Compound	System	Theory	Remark	Result
gas-phase reaction Ti(OiPr)4 + H2O → Ti(OH)(OiPr)3 + iPrOH	-	transition-state theory on r2SCAN-D4//PBE0-D3(BJ)	not checked against measurements; the saddle lies below the separated products; the barrier from the reactants' complex may be much higher	log10 of the reaction frequency per molecule (s⁻¹) in 100 Pa of co-reactant at 200 °C 1.5; log10 of the reaction frequency per molecule (s⁻¹) in 100 Pa of co-reactant at 300 °C 1.6; log10 of the reaction frequency per molecule (s⁻¹) in 100 Pa of co-reactant at 400 °C 1.8
gas-phase reaction TaH5 + NH3 → TaH4(NH2) + H2	-	transition-state theory on ωB97M(2)//ωB97M-V	not checked against measurements; the reactants first form a complex; the barrier from the reactants' complex may be much higher; at the collision or kT/h limit	log10 of the reaction frequency per molecule (s⁻¹) in 100 Pa of co-reactant at 200 °C 7.0
the gas-phase reaction Ru(EtCp)Et(CO)2 + NH3 → Ru(EtCp)(NH2)(CO)2 + C2H6	-	transition-state theory on ωB97M(2)//PBE0-D3(BJ)	not checked against measurements; the barrier from the reactants' complex may be much higher	log10 of the reaction frequency per molecule (s⁻¹) in 100 Pa of co-reactant at 200 °C -25.1; log10 of the reaction frequency per molecule (s⁻¹) in 100 Pa of co-reactant at 300 °C -20.2; log10 of the reaction frequency per molecule (s⁻¹) in 100 Pa of co-reactant at 400 °C -16.8
the gas-phase reaction MoO2(Me-amd)2 + H2 → MoO2H(Me-amd) + HMe-amd	Me-amd: N,N'-dimethylacetamidinato	transition-state theory on r2SCAN-D4//PBE0-D3(BJ)	not checked against measurements	log10 of the reaction frequency per molecule (s⁻¹) in 100 Pa of co-reactant at 200 °C -7.5; log10 of the reaction frequency per molecule (s⁻¹) in 100 Pa of co-reactant at 300 °C -5.6; log10 of the reaction frequency per molecule (s⁻¹) in 100 Pa of co-reactant at 400 °C -4.2
the gas-phase reaction Pd(Me-amd)2 + H2O → Pd(OH)(Me-amd) + HMe-amd	Me-amd: N,N'-dimethylacetamidinato	transition-state theory on ωB97M-V//PBE0-D3(BJ)	not checked against measurements; the saddle lies below the separated products; the barrier from the reactants' complex may be much higher	log10 of the reaction frequency per molecule (s⁻¹) in 100 Pa of co-reactant at 200 °C -4.8; log10 of the reaction frequency per molecule (s⁻¹) in 100 Pa of co-reactant at 300 °C -2.2; log10 of the reaction frequency per molecule (s⁻¹) in 100 Pa of co-reactant at 400 °C -0.4
gas-phase reaction WF6 + NH3 → WF5(NH2) + HF	-	transition-state theory on CCSD(T)//PBE0-D3(BJ)	not checked against measurements; the barrier from the reactants' complex may be much higher	log10 of the reaction frequency per molecule (s⁻¹) in 100 Pa of co-reactant at 200 °C -8.1; log10 of the reaction frequency per molecule (s⁻¹) in 100 Pa of co-reactant at 300 °C -6.2; log10 of the reaction frequency per molecule (s⁻¹) in 100 Pa of co-reactant at 400 °C -4.8
gas-phase reaction Hf(NEtMe)4 + HF → HfF(NEtMe)3 + HNEtMe	-	transition-state theory on PBE0-D3(BJ)	not checked against measurements; the reactants first form a complex; a lower saddle may have been missed; the barrier from the reactants' complex may be much higher; at the collision or kT/h limit	log10 of the reaction frequency per molecule (s⁻¹) in 100 Pa of co-reactant at 200 °C 6.9
the gas-phase reaction In(OEt)3 + NH3 → In(NH2)(OEt)2 + EtOH	-	transition-state theory on ωB97M-V//PBE0-D3(BJ)	not checked against measurements; the saddle lies below the separated products; the reactants first form a complex; the barrier from the reactants' complex may be much higher	log10 of the reaction frequency per molecule (s⁻¹) in 100 Pa of co-reactant at 200 °C 6.1; log10 of the reaction frequency per molecule (s⁻¹) in 100 Pa of co-reactant at 300 °C 5.4; log10 of the reaction frequency per molecule (s⁻¹) in 100 Pa of co-reactant at 400 °C 4.9
the gas-phase reaction BEt3 + NH3 → BEt2(NH2) + C2H6	-	transition-state theory on ωB97M(2)//PBE0-D3(BJ)	not checked against measurements; the barrier from the reactants' complex may be much higher	log10 of the reaction frequency per molecule (s⁻¹) in 100 Pa of co-reactant at 200 °C -8.4; log10 of the reaction frequency per molecule (s⁻¹) in 100 Pa of co-reactant at 300 °C -6.5; log10 of the reaction frequency per molecule (s⁻¹) in 100 Pa of co-reactant at 400 °C -5.1
gas-phase reaction SiF4 + NH3 → SiF3(NH2) + HF	-	transition-state theory on CCSD(T)//PBE0-D3(BJ)	not checked against measurements; the barrier from the reactants' complex may be much higher	log10 of the reaction frequency per molecule (s⁻¹) in 100 Pa of co-reactant at 200 °C -10.1; log10 of the reaction frequency per molecule (s⁻¹) in 100 Pa of co-reactant at 300 °C -7.8; log10 of the reaction frequency per molecule (s⁻¹) in 100 Pa of co-reactant at 400 °C -6.1
gas-phase reaction Ta(NEtMe)5 + H2S → Ta(NEtMe)4(SH) + HNEtMe	-	transition-state theory on ωB97M(2)//PBE0-D3(BJ)	not checked against measurements; the barrier from the reactants' complex may be much higher	log10 of the reaction frequency per molecule (s⁻¹) in 100 Pa of co-reactant at 200 °C -1.5; log10 of the reaction frequency per molecule (s⁻¹) in 100 Pa of co-reactant at 300 °C -0.9; log10 of the reaction frequency per molecule (s⁻¹) in 100 Pa of co-reactant at 400 °C -0.5
the gas-phase reaction Bi(NEt2)3 + NH3 → Bi(NH2)(NEt2)2 + HNEt2	-	transition-state theory on ωB97M(2)//PBE0-D3(BJ)	not checked against measurements; the barrier from the reactants' complex may be much higher	log10 of the reaction frequency per molecule (s⁻¹) in 100 Pa of co-reactant at 200 °C -5.0; log10 of the reaction frequency per molecule (s⁻¹) in 100 Pa of co-reactant at 300 °C -3.8; log10 of the reaction frequency per molecule (s⁻¹) in 100 Pa of co-reactant at 400 °C -2.9
gas-phase reaction Sn(OEt)4 + HF → SnF(OEt)3 + EtOH	-	transition-state theory on ωB97M(2)//PBE0-D3(BJ)	not checked against measurements; the saddle lies below the separated products; the reactants first form a complex; the barrier from the reactants' complex may be much higher	log10 of the reaction frequency per molecule (s⁻¹) in 100 Pa of co-reactant at 200 °C 5.6; log10 of the reaction frequency per molecule (s⁻¹) in 100 Pa of co-reactant at 300 °C 5.1; log10 of the reaction frequency per molecule (s⁻¹) in 100 Pa of co-reactant at 400 °C 4.7
gas-phase reaction SiH(NMe2)3 + NH3 → Si(NH2)(NMe2)3 + H2	-	transition-state theory on CCSD(T)//PBE0-D3(BJ)	not checked against measurements; the barrier from the reactants' complex may be much higher	log10 of the reaction frequency per molecule (s⁻¹) in 100 Pa of co-reactant at 200 °C -17.6; log10 of the reaction frequency per molecule (s⁻¹) in 100 Pa of co-reactant at 300 °C -14.1; log10 of the reaction frequency per molecule (s⁻¹) in 100 Pa of co-reactant at 400 °C -11.7
gas-phase reaction InH3 + H2O → InH2(OH) + H2	-	transition-state theory on ωB97M-V//PBE0-D3(BJ)	not checked against measurements; the barrier from the reactants' complex may be much higher	log10 of the reaction frequency per molecule (s⁻¹) in 100 Pa of co-reactant at 200 °C -2.2; log10 of the reaction frequency per molecule (s⁻¹) in 100 Pa of co-reactant at 300 °C -1.1; log10 of the reaction frequency per molecule (s⁻¹) in 100 Pa of co-reactant at 400 °C -0.4
gas-phase reaction InMe2(dmp) + H2O → InMe2(OH) + NMe2Pr	dmp: 3-dimethylaminopropyl	transition-state theory on CCSD(T)//PBE0-D3(BJ)	not checked against measurements; the barrier from the reactants' complex may be much higher	log10 of the reaction frequency per molecule (s⁻¹) in 100 Pa of co-reactant at 200 °C -6.9; log10 of the reaction frequency per molecule (s⁻¹) in 100 Pa of co-reactant at 300 °C -5.3; log10 of the reaction frequency per molecule (s⁻¹) in 100 Pa of co-reactant at 400 °C -4.1